Computed values

Crystal & Space group & Method & Resistivity–mean free path product along the worst axis [×10⁻¹⁶ Ω m²] \\
\hline
SnNi₅Ce & No. 194 & DFT-r2SCAN & 30.0 \\